Computed values

formula, system, functional, remark, WF [eV]
SSeSi, "Bi_Se defect in a sheet, on 1 of 12 sublattice sites", DFT-LDA, doubtful, 5.26